Calculated properties

According to PBEsol on HSE06 geometries, Si on As's site next to Zn on Ga's site in zinc-blende GaAs (F-43m) (charge -1, spin 1/2, about C3v symmetry, nucleus: Zn with 3 As at 2.43 Å and 1 Si at 2.55 Å, part of the defect, 2.55 Å from the atom with the most spin) has a C$_{Q}$(⁶⁷Zn) of 12.2 MHz and a net spin within the atom's Voronoi cell of 0.105 electrons.

At the DD-PBE0 on HSE06 geometries level, the $\mathrm{Ga_{Hf}}$–$\mathrm{H_{i}}$ center in ordered Hf$_{0.5}$Zr$_{0.5}$O$_{2}$ (Pc, monoclinic) (polar orthorhombic phase, Hf and Zr in alternate (001) planes, charge -1, spin 1/2, about C1 symmetry, nucleus: O with 1 Hf at 1.98 Å and 1 Zr at 2.04 Å, 2.47 Å from the atom with the most spin) (remark: this charge is never the stable one) shows an a$_{iso}$(¹⁷O) of -43.7 MHz, an electron–nuclear dipolar coupling constant T for ¹⁷O (A∥ = A$_{iso}$ + 2T) of -5.46 MHz, a ¹⁷O nuclear quadrupole coupling e²Qq/h of 1.26 MHz and a net spin within the atom's Voronoi cell of 0.043 electrons.